DFT results

HfTaTi2Se8 (space group Cm, No. 8), neutral Se self-interstitial, periodic cell with 36 atoms | r2SCAN+D3(BJ) | density of states within about 0.4 eV of the Fermi level 0.365 states/eV per atom
La2PtNiZn4 (space group Amm2, No. 38) | HSE06 | density of states within about 0.4 eV of the Fermi level 0.362 states/eV per atom
TiCu2Al (space group P63/mmc), neutral Ti-on-Al antisite, 32-atom cell | r2SCAN | density of states within about 0.4 eV of the Fermi level 0.529 states/eV per atom
Nb2W3Mo2 (space group R-3m), neutral Mo-on-Nb antisite, 28-atom cell | HSE06 | density of states within about 0.4 eV of the Fermi level 0.353 states/eV per atom
SrPdPt2O6 (space group Cmmm, No. 65), neutral Cu interstitial, periodic cell with 30 atoms | PBEsol | density of states within about 0.4 eV of the Fermi level 0.267 states/eV per atom
L12-ordered CoPt3, Co-site Ta, 1/8 substitution | r2SCAN (remark: doubtful) | density of states within about 0.4 eV of the Fermi level 0.771 states/eV per atom | net spin moment of the cell 21.2 μB
TiMoAlC (space group P63mc), neutral Mo vacancy, 32-atom cell | vdW-DF3-opt2 | density of states within about 0.4 eV of the Fermi level 0.455 states/eV per atom
BaV2P2 (space group I4/mmm, No. 139), vanadium-site Cr, 1/10 substitution | r2SCAN-L | density of states within about 0.4 eV of the Fermi level 0.688 states/eV per atom
Pt3S2Se2Te2 (space group C2/m, No. 12), neutral Pt self-interstitial, periodic cell with 27 atoms | TM | density of states within about 0.4 eV of the Fermi level 0.297 states/eV per atom
Zr3HfTi2Ge2P (space group Amm2, No. 38) | PBEsol | density of states within about 0.4 eV of the Fermi level 0.476 states/eV per atom | energy of mixing from Zr3Ti3Ge2P and Zr3Hf3Ge2P in the P-62m structure 8.042 meV/atom
Sc3Zr (space group C2/m) | HSE03+SOC | density of states within about 0.4 eV of the Fermi level 1.331 states/eV per atom
Ta2Nb4Si5 (space group C2/c, No. 15) | r2SCAN | density of states within about 0.4 eV of the Fermi level 0.470 states/eV per atom